Crystal	Space group	Method	Remark	Result
ordered Mg2RhSn0.5Si0.5	P-6m2	r2SCAN	-	Rh 4d electron count per atom (filled states) 8.7; centroid of the occupied Rh 4d PDOS (E_F = 0) -2.56 eV; Sn 5s electron count per atom (filled states) 1.5; centroid of the occupied Sn 5s PDOS (E_F = 0) -7.97 eV; Sn 5p electron count per atom (filled states) 3.4; centroid of the occupied Sn 5p PDOS (E_F = 0) -3.10 eV
SmRhSi3	I4mm	r2SCAN	metallic, and in good metals electrons carry most of the heat	K/G 2.05; longitudinal speed of sound 5.72 km/s; S-wave velocity V_S 3.11 km/s; average speed of sound 3.47 km/s; θ_D 400 K; theoretical minimum κ_L 1.0 W/mK
ZnRhMgSr	R3m	r2SCAN	-	ε_2^inter(0.5 eV) 103; ε_2^inter(0.75 eV) 33; ε_2^inter(1 eV) 24; ε_2^inter(1.25 eV) 17; ε_2^inter(1.5 eV) 14; ε_2^inter(2 eV) 14
SnPdSr2O6	P21/c	r2SCAN shifted to the HSE06 gap	-	refractive index n_b at 589 nm 2.80; RI at 589 nm (vibration direction 54° from a) 2.81; refractive index (589 nm, 19° from c) 2.84